Calculated properties

[PET-OMat-S (machine-learned potential)] Mg2CdZnO4 (space group I-42m): lowest Γ-point phonon frequency excluding acoustic modes (imaginary reported as negative) = 124.2 cm^-1
[MACE-MPA-0 (machine-learned potential)] Mg₂ScPd₂ (space group No. 12): cell volume per atom = 18 Å3/atom
[r²SCAN] Ti₃Mo₃RhCu (space group No. 146): ρ_ph(300 K) in the ab plane = 117.9 uOhm cm, phonon-induced electrical resistivity in the c direction at 300 K = 90.77 uOhm cm, electron-phonon interaction constant lambda = 0.706, electronic mean free path at T = 300 K = 1.881 nm
[HSE03] Al₂BAs₃ (space group No. 44), (100) in-plane biaxial strain of +1%, no out-of-plane cell relaxation: computed E_g (direct) = 1.588 eV, strain energy per atom = 2.851 meV/atom, average in-plane stress (σ_xx + σ_yy)/2 (tensile > 0) = 2.306 GPa
[AM05] Ta₂WCo (space group No. 225): formation energy from the elements = -0.1 eV per atom
[PET-MAD-S 1.6 (machine-learned potential)] Na2O (space group P42/mnm) (remark: without LO-TO splitting): highest Γ-point phonon frequency = 360 cm^-1
[LDA] AlAsSiSe (space group No. 156), +1% uniaxial deformation along [112̄0]: strain energy per atom = 0.715 meV/atom, uniaxial stress σ (positive in tension) = 0.994 GPa
[SevenNet-l3i5 (machine-learned potential)] ScIn₃Se₆ (space group No. 146): VRH shear modulus G = 14.76 GPa, Young's modulus (Voigt–Reuss–Hill average) = 40.65 GPa, elastic stiffness constant C11 = 81.51 GPa, elastic stiffness constant C12 = 47.59 GPa, elastic stiffness constant C13 = 40.32 GPa, elastic stiffness constant C33 = 78.58 GPa